Calculated properties

* hydrogenated amorphous silicon carbonitride (SiCN:H) with 39% H (modelled as Si36N22C28H54), reaction Si-N + CH3OH → Si-OCH3 + H-N of one molecule with one Si-N bond, at one 1.75 Å bond picked for a low transition state, with the attacked Si bonded to 1 H and 3 N, and the leaving N to 3 Si at angles of 113° and 122° to the bond: transition-state theory on r2SCAN+rVV10 (remark: not checked against measurements; the glass is a bond-switching model; the highest of 2 saddles; no tunnelling or back reaction) log10(A/s⁻¹) at 25 °C (ZPE term included in A) 12.9, log₁₀ of the elementary-step rate constant in s⁻¹ once the molecule has reached the bond, at 400 °C 4.7, log10 of the number of reactions per bond per second at 400 °C when equilibrated with the gas at 1 bar 1.9, log10(A/s⁻¹) at 400 °C (ZPE term included in A) 11.8, log₁₀ of the elementary-step rate constant in s⁻¹ once the molecule has reached the bond, at 900 °C 7.3, log10 of the number of reactions per bond per second at 900 °C when equilibrated with the gas at 1 bar 3.2
* porous organosilicate glass (SiCOH) with two methyl groups to three Si (modelled as Si27C18O45H54), reaction Si-O + HCl → Si-Cl + H-O of one molecule with one Si-O bond, at one 1.62 Å bond picked as typical, with the attacked Si bonded to 3 O and 1 C, and the leaving O to 2 Si at an angle of 141° to the bond: transition-state theory on r2SCAN+rVV10 (remark: not checked against measurements; the glass is a bond-switching model; rough, as the saddle's unstable mode wasn't resolved; no tunnelling or back reaction) log10(A/s⁻¹) at 25 °C (ZPE term included in A) 10.6, log₁₀ of the elementary-step rate constant in s⁻¹ once the molecule has reached the bond, at 400 °C -0.3, log10 of the number of reactions per bond per second at 400 °C when equilibrated with the gas at 1 bar -4.5, log10(A/s⁻¹) at 400 °C (ZPE term included in A) 11.0, log₁₀ of the elementary-step rate constant in s⁻¹ once the molecule has reached the bond, at 900 °C 4.6, log10 of the number of reactions per bond per second at 900 °C when equilibrated with the gas at 1 bar -0.4
* hydrogenated amorphous silicon carbon nitride (SiCN:H) with 21 at.% H (model composition Si46N32C26H28), reaction Si-N + H2O → Si-OH + H-N of one molecule with one Si-N bond, at one 1.79 Å bond picked for a low transition state and for a low product, with the attacked Si bonded to 1 H and 3 N, and the leaving N to 3 Si at angles of 89° and 120° to the bond: transition-state theory on r2SCAN+rVV10 (remark: not checked against measurements; the glass is a bond-switching model; the highest of 2 saddles; no tunnelling or back reaction) log10(A/s⁻¹) at 25 °C (ZPE term included in A) 11.3, log10(A/s⁻¹) at 400 °C (ZPE term included in A) 11.3, log10(A/s⁻¹) at 900 °C (ZPE term included in A) 11.3
* amorphous SiO2 containing one OH for every six silicon atoms (simulated as Si36O75H6), reaction Si-O + H2O → Si-OH + H-O of one molecule with one Si-O bond, one typical bond, r = 1.62 Å, θ(Si–O–Si) = 131°, nearest neighbors of attacked Si: 4 O, of leaving O: 2 Si: transition-state theory on r2SCAN+rVV10 (remark: not checked against measurements; the glass is a bond-switching model; no tunnelling or back reaction) log10(A/s⁻¹) at 900 °C (ZPE term included in A) 12.0
* PSG with a 1:8 P:Si atomic ratio (modeled as Si32P4O74), reaction Si-O + HBr → Si-Br + H-O of one molecule with one Si-O bond, one typical bond, r = 1.61 Å, θ(Si–O–Si) = 162°, nearest neighbors of attacked Si: 4 O, of leaving O: 2 Si: transition-state theory on r2SCAN+rVV10 (remark: not checked against measurements; the glass is a bond-switching model; the attacked bond doesn't fully break; no tunnelling or back reaction) log10(A/s⁻¹) at 900 °C (ZPE term included in A) 12.0
* borosilicate glass (Si30B8O72 model, Si:B = 15:4), reaction B-O + H2O → B-OH + H-O of one molecule with one B-O bond, one bond chosen for product stability, 1.37 Å long, coordination 3 O at the attacked B and 2 B at the leaving O, angle at that O 130°: transition-state theory on r2SCAN+rVV10 (remark: not checked against measurements; the glass is a bond-switching model; no tunnelling or back reaction) log10(A/s⁻¹) at 900 °C (ZPE term included in A) 13.3
* glassy SiO2, reaction Si-O + H2 → Si-H + H-O of one molecule with one Si-O bond, one scissile bond of 1.65 Å selected for a low-lying transition state, with 4 O around the target Si and 2 Si around the leaving O, whose other bond is at 157° to it: transition-state theory on r2SCAN+rVV10 (remark: not checked against measurements; a learned potential made the glass; no tunnelling or back reaction) log10(A/s⁻¹) at 25 °C (ZPE term included in A) 11.7, log₁₀ of the elementary-step rate constant in s⁻¹ once the molecule has reached the bond, at 400 °C -2.6, log10 of the number of reactions per bond per second at 400 °C when equilibrated with the gas at 1 bar -8.5, log10(A/s⁻¹) at 400 °C (ZPE term included in A) 11.5, log₁₀ of the elementary-step rate constant in s⁻¹ once the molecule has reached the bond, at 900 °C 3.3, log10 of the number of reactions per bond per second at 900 °C when equilibrated with the gas at 1 bar -2.0
* amorphous SiOCN containing 11 atomic percent hydrogen (modeled as Si40O40N18C10H14), reaction Si-O + HF → Si-F + H-O of one molecule with one Si-O bond, for cleavage of one typical 1.63 Å bond between the Si under attack (bound to 2 O, 1 N, 1 C) and the departing O (bound to 2 Si, bond angle 126°): transition-state theory on r2SCAN+rVV10 (remark: not checked against measurements; the glass is a bond-switching model; the attacked bond doesn't fully break; no tunnelling or back reaction) log10(A/s⁻¹) at 900 °C (ZPE term included in A) 12.4
* glassy Hf2Si2O5N2, reaction Hf-O + H2O → Hf-OH + H-O of one molecule with one Hf-O bond, one bond chosen for product stability, 1.96 Å long, coordination 6 O at the attacked Hf and 2 Hf at the leaving O, angle at that O 147°: transition-state theory on r2SCAN+rVV10 (remark: not checked against measurements; a learned potential made the glass; other bonds change too; the attacked bond doesn't fully break; no tunnelling or back reaction) log10(A/s⁻¹) at 25 °C (ZPE term included in A) 14.4, log10(A/s⁻¹) at 400 °C (ZPE term included in A) 13.5, log10(A/s⁻¹) at 900 °C (ZPE term included in A) 13.3
* organosilicate glass (SiCOH) with one methyl group to each Si (modelled as Si22C22O33H66), reaction Si-CH3 + NH3 → Si-NH2 + CH4 of one molecule with one Si-CH3 bond, at one 1.84 Å bond picked for a low product, with the attacked Si bonded to 3 O and 1 C, and the leaving C to 3 H and 1 Si at angles of 110°, 112° and 112° to the bond: transition-state theory on r2SCAN+rVV10 (remark: not checked against measurements; the glass is a bond-switching model; no tunnelling or back reaction) log10(A/s⁻¹) at 25 °C (ZPE term included in A) 13.9, log₁₀ of the elementary-step rate constant in s⁻¹ once the molecule has reached the bond, at 400 °C -7.4, log10 of the number of reactions per bond per second at 400 °C when equilibrated with the gas at 1 bar -12.2, log10(A/s⁻¹) at 400 °C (ZPE term included in A) 12.8, log₁₀ of the elementary-step rate constant in s⁻¹ once the molecule has reached the bond, at 900 °C 0.9, log10 of the number of reactions per bond per second at 900 °C when equilibrated with the gas at 1 bar -4.5
* glassy HfO2, reaction Hf-O + NH3 → Hf-NH2 + H-O of one molecule with one Hf-O bond, one bond selected for low TS and product energies, r = 1.92 Å, CN(attacked Hf) = 7 O, CN(leaving O) = 2 Hf, angle at the leaving atom 113°: transition-state theory on r2SCAN+rVV10 (remark: not checked against measurements; a learned potential made the glass; other bonds change too; includes the molecule's move from another atom, where it may react more easily; the attacked bond doesn't fully break; no tunnelling or back reaction) log10(A/s⁻¹) at 25 °C (ZPE term included in A) 15.0, log10(A/s⁻¹) at 400 °C (ZPE term included in A) 13.9, log10(A/s⁻¹) at 900 °C (ZPE term included in A) 13.6
* borophosphosilicate glass (BPSG) with 3 B and 2 P atoms per 14 Si atoms (Si28B6P4O75 cell), reaction P-O + HF → P-F + H-O of one molecule with one P-O bond, at one 1.57 Å bond picked for a low transition state and for a low product, with the attacked P bonded to 4 O, and the leaving O to 1 P and 1 Si at an angle of 151° to the bond: transition-state theory on r2SCAN+rVV10 (remark: not checked against measurements; the glass is a bond-switching model; other bonds change too; the highest of 2 saddles; the H passes by way of another atom; a higher saddle may lie on the way; no tunnelling or back reaction) log10(A/s⁻¹) at 25 °C (ZPE term included in A) 12.2, log₁₀ of the elementary-step rate constant in s⁻¹ once the molecule has reached the bond, at 400 °C 4.3, log10 of the number of reactions per bond per second at 400 °C when equilibrated with the gas at 1 bar 2.5, log10(A/s⁻¹) at 400 °C (ZPE term included in A) 11.9, log₁₀ of the elementary-step rate constant in s⁻¹ once the molecule has reached the bond, at 900 °C 7.4, log10 of the number of reactions per bond per second at 900 °C when equilibrated with the gas at 1 bar 3.7
* amorphous SiN:H network in which H makes up 20% of the atoms (Si44N62H26 cell), reaction Si-H + H2S → Si-SH + H2 of one molecule with one Si-H bond, attack at Si bearing 1 H and 3 N, leaving H attached to 1 Si, one 1.48 Å bond chosen as representative: transition-state theory on r2SCAN+rVV10 (remark: not checked against measurements; the glass is a bond-switching model; no tunnelling or back reaction) log10(A/s⁻¹) at 900 °C (ZPE term included in A) 13.3
* glassy Si2N2O, reaction Si-O + H2O → Si-OH + H-O of one molecule with one Si-O bond, site selected for a low-energy activated complex, Si–O distance 1.63 Å, first shell of 3 O and 1 N for the attacked Si and 2 Si for the leaving O, Si–O–Si = 122°: transition-state theory on r2SCAN+rVV10 (remark: not checked against measurements; a learned potential made the glass; the attacked bond doesn't fully break; no tunnelling or back reaction) log10(A/s⁻¹) at 25 °C (ZPE term included in A) 14.6, log₁₀ of the elementary-step rate constant in s⁻¹ once the molecule has reached the bond, at 400 °C 8.2, log10 of the number of reactions per bond per second at 400 °C when equilibrated with the gas at 1 bar 4.7, log10(A/s⁻¹) at 400 °C (ZPE term included in A) 13.6, log₁₀ of the elementary-step rate constant in s⁻¹ once the molecule has reached the bond, at 900 °C 10.2, log10 of the number of reactions per bond per second at 900 °C when equilibrated with the gas at 1 bar 4.9
* bridged organosilica glass (SiCOH) with 25% CH2 and 75% O bridges (simulated as Si32C16O48H32), reaction Si-O + HBr → Si-Br + H-O of one molecule with one Si-O bond, site selected for a low-energy activated complex, Si–O distance 1.63 Å, first shell of 3 O and 1 C for the attacked Si and 2 Si for the leaving O, Si–O–Si = 130°: transition-state theory on r2SCAN+rVV10 (remark: not checked against measurements; the glass is a bond-switching model; rough, as the saddle's unstable mode wasn't resolved; the attacked bond doesn't fully break; no tunnelling or back reaction) log10(A/s⁻¹) at 25 °C (ZPE term included in A) 10.8, log₁₀ of the elementary-step rate constant in s⁻¹ once the molecule has reached the bond, at 400 °C 3.4, log10 of the number of reactions per bond per second at 400 °C when equilibrated with the gas at 1 bar -1.9, log10(A/s⁻¹) at 400 °C (ZPE term included in A) 11.4, log₁₀ of the elementary-step rate constant in s⁻¹ once the molecule has reached the bond, at 900 °C 6.9, log10 of the number of reactions per bond per second at 900 °C when equilibrated with the gas at 1 bar 1.1
* amorphous SiBCN containing 8 atomic percent hydrogen (modeled as Si28B24N54C8H10), reaction B-C + H2 → B-H + H-C of one molecule with one B-C bond, one representative reaction site, r(B–C) = 1.55 Å, first shell of attacked B: 2 N + 1 C, of leaving C: 2 B + 2 Si, at 99°, 111° and 118° from the C–B bond: transition-state theory on r2SCAN+rVV10 (remark: not checked against measurements; the glass is a bond-switching model; other bonds change too; no tunnelling or back reaction) log10(A/s⁻¹) at 25 °C (ZPE term included in A) 10.9, log10(A/s⁻¹) at 400 °C (ZPE term included in A) 11.1, log10(A/s⁻¹) at 900 °C (ZPE term included in A) 11.0